{"compound": "otherwise H-saturated Si(001)(2×1) containing rebonded SB steps", "system": "reaction GeH3C4H9(g) → GeH2C4H9* + H* (dissociative adsorption) at two neighbouring rebonded atoms at a step's foot (bare Si and bare Si), 4.73 nm² supercell", "method": "r2SCAN+rVV10", "remark": "the saddle may be that of another motion", "R(Ge-Si) in the transition-state geometry, new bond [Å]": 3.49, "R(H-Si) in the transition-state geometry, new bond [Å]": 1.71, "d(Ge–H) at the TS (bond cleaved) [Å]": 1.70, "minimum possible magnitude of the imaginary frequency at the saddle point [cm-1]": 31}
{"compound": "a-InGaZnO4 cooled at a rate of 270 × 10¹² K/s", "system": "Zn atom (bonded to 5 O; 3.71 Å from the defect) at an O vacancy (charge +2; the missing O was bonded to 1 In, 1 Ga and 1 Zn; nearest metals Ga at 1.7 Å, Zn at 2.4 Å, In at 2.9 Å, Zn at 3.1 Å and In at 3.6 Å)", "method": "HSE06 on r2SCAN geometries", "remark": "such values missed their lab check; a learned potential made the glass; the structure isn't a minimum in HSE06", "⁶⁷Zn quadrupole coupling constant (C_Q) [MHz]": 7.7}
{"compound": "Fe", "space_group": "Im-3m", "system": "interstitial C, ferromagnetic, most stable site, C next to 6 Fe, C taken from diamond", "method": "RPBE", "remark": "this method missed its lab check on heats of solution", "energy of solution ΔE_sol (ZPE not included) [eV]": 0.51}
{"compound": "gaseous C2Cl4", "system": "name: tetrachloroethylene", "method": "binary-encounter-Bethe (BEB) theory on Hartree-Fock orbitals with an ωB97M-V threshold", "remark": "not checked against measurements", "electron-impact TICS at 70 eV [Å²]": 15.0, "electron-impact TICS at 100 eV [Å²]": 14.6, "electron-impact TICS at 200 eV [Å²]": 11.5, "electron-impact TICS at 500 eV [Å²]": 6.64, "electron-impact TICS at 1000 eV [Å²]": 4.00}
{"compound": "Mn + Lu system (two neutral atoms in free space)", "system": "lowest-lying state found, central collision (b = 0), energy in the centre-of-mass frame", "method": "scalar-relativistic PBE0", "remark": "not checked against measurements", "minimum internuclear distance at a collision energy of 1 eV [Å]": 1.970, "minimum internuclear distance at a collision energy of 3 eV [Å]": 1.756, "minimum internuclear distance at a collision energy of 10 eV [Å]": 1.496, "minimum internuclear distance at a collision energy of 30 eV [Å]": 1.273, "minimum internuclear distance at a collision energy of 100 eV [Å]": 1.033, "minimum internuclear distance at a collision energy of 300 eV [Å]": 0.830}
{"compound": "Mo5Si3", "space_group": "I4/mcm, no. 140", "system": "Si-rich by 0.2 at.%", "method": "r2SCAN + dilute-defect thermodynamics", "remark": "this method missed its lab check on diffusion in compounds", "Ea,eff for V_Mo-mediated diffusion along [001] at 300 °C (formation + migration) [eV]": 2.60, "Ea,eff for V_Si-mediated diffusion along [001] at 300 °C (formation + migration) [eV]": 3.57, "effective activation energy for diffusion along c via the Mo antisite-vacancy pair at 300 °C (formation + migration) [eV]": 9.07, "effective activation energy for diffusion along c via the Si antisite-vacancy pair at 300 °C (formation + migration) [eV]": 3.23, "effective diffusion activation energy, interstitial Mo, c direction, 300 °C, including formation and migration contributions [eV]": 7.71, "effective diffusion activation energy, interstitial Si, c direction, 300 °C, including formation and migration contributions [eV]": 4.11}
{"compound": "aqueous [Ni(NO2)(H2O)4]⁺", "system": "distorted octahedral, triplet, ligand bound by 2 O; ligand, in any protonation state: nitrite", "method": "ωB97M-V/SMD//B3LYP-D4 with no outer waters", "highest occupied orbital eigenvalue εH [eV]": -10.102, "lowest unoccupied molecular orbital (LUMO) energy (state may be diffuse) [eV]": 0.530, "continuum solvation energy [kJ mol⁻¹]": -352.3, "μ about the COM [D]": 11.40}
{"compound": "α-cristobalite SiO2(101) with 4.9 NH2 per nm²", "system": "reaction N-H* + MoCl5 → N-MoCl4* + HCl, 1.63 nm² cell", "method": "HSE06-D3(BJ)//r2SCAN+rVV10", "remark": "not checked against measurements; the slab has a lower form; the surface is metastable, as it has a lower form", "net reaction energy with reactants and products at infinite separation [eV]": -0.68, "net reaction energy with reactants and products at infinite separation and the surface annealed [eV]": -1.52}